| compound | space group | case | method | remark | substitution energy [eV] |
|---|---|---|---|---|---|
| orthorhombic CdZn₃Si₂O₈ | Imm2 | substitutional Sn on the Si site (SnSi), 1 in every 4 substituted | PET-OMat-S (machine-learned potential) | - | 2.82 |
| rhombohedral Nb₂CuAl₃ | R3̄m | substitutional Si on the Al site (SiAl), 1 in every 12 substituted | HSE06 hybrid DFT | doubtful | 0.04 |
| orthorhombic Ti₂WMoTe₈ | Pmm2 | substitutional Cr on the Mo site (CrMo), 1 in every 4 substituted | PET-OMat-S (machine-learned potential) | doubtful: it includes the strain energy of another functional's geometry | 0.13 |
| wolframite-type NiMoO₄ | P2/c | substitutional Ir on the Ni site (IrNi), 1 in every 4 substituted | r2SCAN meta-GGA | not the ground state | 2.21 |
| tetragonal Cs₂GeClBr₅ | I4mm | substitutional Sn on the Ge site (SnGe), 1 in every 4 substituted | DFT (PBEsol) | - | -1.04 |
| 2H delafossite AgAlO₂ | - | substitutional Pb on the Ag site (PbAg), 1 in every 8 substituted | optB86b-vdW | doubtful: it includes the strain energy of another functional's geometry | 0.33 |
| trigonal HfTaC₂ | P3m1 | substitutional Nb on the Hf site (NbHf) (site 1 of 3), 1 in every 9 substituted | DFT (PBEsol) | doubtful | 0.77 |
| trigonal MgZn₇S₅Se₃ | P3m1 | substitutional P on the S site (PS) (site 5 of 5), 1 in every 15 substituted | r2SCAN meta-GGA | - | 2.86 |
| TaW3Se5Te3 | P3m1 | As substituting for Se (site 1 of 5), 1 in 15 | r2SCAN+rVV10 | - | 1.43 |
| rhombohedral Ag₄Mn₃Te₈ | R3̄m | substitutional Al on the Mn site (AlMn), 1 in every 6 substituted | PET-OMat-S (machine-learned potential) | - | -0.49 |
| wadsleyite (Mg₂SiO₄) | Imma | substitutional Ag on the Si site (AgSi), 1 in every 8 substituted | DFT (PBEsol) | - | 11.56 |
| cubic ScRuGa₃ | Pm3̄m | substitutional Sn on the Ga site (SnGa) (14-fold site), 1 in every 18 substituted | DFT (PBEsol) | - | -0.13 |